Simulation summary

crystal	symmetry	method	result
Al1 In1 S3	#161	PBEsol	hole mass (harmonic mean over directions) 0.654 m_e; shear modulus (Hill average) 39.23 GPa; Young's modulus (Hill average) 102.5 GPa; elastic constant C11 153.7 GPa; elastic constant C12 72.58 GPa
WPd2Ag	P4/mmm	r²SCAN	volume 15.5 Å³/atom